Computed values

| Compound | Space group | System | Method | Remark | Result |
|---|---|---|---|---|---|
| TiMoCu | P4/nmm, No. 129 | (100) plane strained biaxially by +1.5% | DFT-r2SCAN | - | length of lattice vector c 8.961 Å; mass density 7.787 g cm⁻³; nearest-neighbor distance averaged over all atoms 2.638 Å; minimum distance from Ti to its nearest neighbors 2.651 Å; longest Ti bond length in the first coordination shell 2.755 Å; out-of-plane strain ε⊥ for the (100) orientation -1.135 % |
| Al5P2As2Sb | I-4m2, No. 119 | - | DFT-r2SCAN | doubtful: two programs disagree under PBEsol | length of lattice vector c 28.41 Å |